Computed values

When Zn₃AsBr₃ (Pm, #6) is calculated with r²SCAN+rVV10 shifted to the HSE06 gap, the long-wavelength index of refraction is 2.19, the high-frequency dielectric constant ε∞ is 4.78, the real part of the complex refractive index at 589 nm is 2.32, the Δn (long-wavelength limit) is 0.028, the 589 nm birefringence is 0.083 and the optical absorption edge at 1 μm⁻¹ (direct transitions only) is 2.80 eV.